Task: estimate the HSE06 hybrid DFT result for a (11-20) slab of NiRhTi<sub>2</sub>Sb<sub>2</sub> (R3m, rhombohedral) (4.2 Å thick) (remark: doubtful: it includes the strain energy of another functional's geometry).
Answer: surface energy 1.38 J/m2

Task: estimate the DFT (PBEsol) result for the (001) surface of NbVB (I4/mmm) (19.5 Å film).
Answer: surface energy 3.37 J/m2

Q: What does SG4 give for a (11-20) slab of NiAs-type NbS (P6<sub>3</sub>/mmc, hexagonal) (4.9 Å thick) (remark: doubtful: it includes the strain energy of another functional's geometry)?
A: The surface energy is 1.40 J/m2.

Q: What does DFT (PBEsol) give for a (11-20) slab of ZrYN<sub>2</sub> (R-3m, rhombohedral) (13.2 Å thick)?
A: The surface energy is 2.63 J/m2.

Task: estimate the r2SCAN meta-GGA result for a (100) slab of Ta<sub>2</sub>CuO<sub>6</sub> (Imm2, orthorhombic) (11.3 Å thick).
Answer: surface energy 1.10 J/m2

Q: What does optPBE-vdW give for a (110) slab of SnCoMn<sub>2</sub> (F-43m, cubic) (4.2 Å thick) (remark: doubtful: it includes the strain energy of another functional's geometry)?
A: The surface energy is 1.37 J/m2.

Q: What does rev-vdW-DF2 give for the (010) surface of HfPtSi (P21/m) (7.8 Å film) (remark: doubtful: it includes the strain energy of another functional's geometry)?
A: The surface energy is 2.57 J/m2.

Task: estimate the DFT (PBEsol) result for the (010) surface of Zr2N2O (C2/m) (4.3 Å film).
Answer: surface energy 1.12 J/m2

Task: estimate the HSE06 hybrid DFT result for a (110) slab of CdF<sub>2</sub> (P4<sub>2</sub>/mnm, tetragonal) (7.2 Å thick).
Answer: surface energy 0.39 J/m2

Task: estimate the SevenNet-0 (machine-learned potential) result for a (100) slab of K<sub>3</sub>OBr (P4/mbm, tetragonal) (10.9 Å thick).
Answer: surface energy 0.19 J/m2

Task: estimate the HSE06 hybrid DFT result for the (11-20) surface of NiAl5 (P-3m1) (5.6 Å film) (remark: doubtful: it includes the strain energy of another functional's geometry).
Answer: surface energy 1.19 J/m2

Task: estimate the HSE06 hybrid DFT result for a (010) slab of Ir<sub>2</sub>LaSrGe<sub>4</sub> (Amm2, orthorhombic) (4.4 Å thick) (remark: doubtful: it includes the strain energy of another functional's geometry).
Answer: surface energy 1.01 J/m2

Task: estimate the WC result for a (110) slab of InCuRhZr (F-43m, cubic) (11.3 Å thick) (remark: doubtful: it includes the strain energy of another functional's geometry).
Answer: surface energy 1.75 J/m2

Q: What does r2SCAN meta-GGA give for a (100) slab of Sn<sub>2</sub>Co<sub>4</sub>YGe<sub>4</sub> (I-42m, tetragonal) (9.8 Å thick)?
A: The surface energy is 1.49 J/m2.

Q: What does vdW-DF3-opt2 give for the (110) surface of SrCa2Zn3 (P4/mmm) (10.4 Å film) (remark: doubtful: it includes the strain energy of another functional's geometry)?
A: The surface energy is 0.73 J/m2.

Task: estimate the PET-OMat-S (machine-learned potential) result for the (11-20) surface of Zr3NbN4 (R-3m) (4.8 Å film).
Answer: surface energy 2.32 J/m2

Task: estimate the WC result for the (110) surface of Sc2ZrPd (P4/mmm) (11.6 Å film) (remark: doubtful: it includes the strain energy of another functional's geometry).
Answer: surface energy 1.37 J/m2

Q: What does AM05 give for a (110) slab of ZrGeO<sub>4</sub> (I4<sub>1</sub>/amd, tetragonal) (11.9 Å thick) (remark: doubtful: it includes the strain energy of another functional's geometry)?
A: The surface energy is 1.06 J/m2.

Q: What does HSE06 hybrid DFT give for the (100) surface of Mg2LaPt2 (I4/mmm) (4.1 Å film) (remark: doubtful: it includes the strain energy of another functional's geometry)?
A: The surface energy is 1.08 J/m2.

Q: What does PET-OMat-S (machine-learned potential) give for a (100) slab of ZnCu<sub>3</sub>Ni<sub>4</sub> (I4/mmm, tetragonal) (7.9 Å thick)?
A: The surface energy is 1.74 J/m2.

Q: What does DFT (PBEsol) give for a (11-20) slab of WTiN<sub>2</sub> (P3m1, trigonal) (6.1 Å thick)?
A: The surface energy is 1.56 J/m2.

Task: estimate the LAK result for a (100) slab of AlBN<sub>2</sub> (P-4m2, tetragonal) (12.6 Å thick) (remark: doubtful: it includes the strain energy of another functional's geometry).
Answer: surface energy 1.88 J/m2

Task: estimate the WC result for the (101) surface of Ca4Ga2N (I41/amd) (9.3 Å film) (remark: doubtful: it includes the strain energy of another functional's geometry).
Answer: surface energy 0.87 J/m2

Q: What does HISS+SOC give for the (010) surface of MgCdS2 (Pmc21) (14.1 Å film) (remark: doubtful: it includes the strain energy of another functional's geometry)?
A: The surface energy is 0.45 J/m2.

Task: estimate the DFT (PBEsol) result for a (100) slab of Ir<sub>2</sub>BaBAs (I4mm, tetragonal) (11.9 Å thick).
Answer: surface energy 1.38 J/m2

Task: estimate the MACE-MPA-0 (machine-learned potential) result for a (001) slab of cubic ZnO<sub>2</sub> (7.3 Å thick).
Answer: surface energy 0.51 J/m2

Q: What does DFT (PBEsol) give for the (110) surface of Ca3Mg2Ag (P4/mmm) (10.5 Å film)?
A: The surface energy is 0.65 J/m2.

Q: What does r2SCAN meta-GGA give for a (110) slab of AlCu<sub>4</sub>Y<sub>5</sub> (P4/mmm, tetragonal) (9.7 Å thick)?
A: The surface energy is 1.17 J/m2.

Q: What does r2SCAN meta-GGA give for a (110) slab of CuAuNi<sub>2</sub> (P4mm, tetragonal) (3.8 Å thick) (remark: doubtful: it includes the strain energy of another functional's geometry)?
A: The surface energy is 1.65 J/m2.

Task: estimate the AM05 result for a (010) slab of MoNbTaP<sub>3</sub> (Cm, monoclinic) (6.5 Å thick) (remark: doubtful: it includes the strain energy of another functional's geometry).
Answer: surface energy 2.68 J/m2

Task: estimate the HSE06 hybrid DFT result for a (110) slab of TiSrF<sub>6</sub> (Fm-3m, cubic) (9.1 Å thick).
Answer: surface energy 0.52 J/m2

Task: estimate the SCAN+rVV10 result for a (11-20) slab of ordered Ga<sub>0.5</sub>Al<sub>0.5</sub>As (P-3m1, trigonal) (5.6 Å thick) (remark: doubtful: it includes the strain energy of another functional's geometry).
Answer: surface energy 0.74 J/m2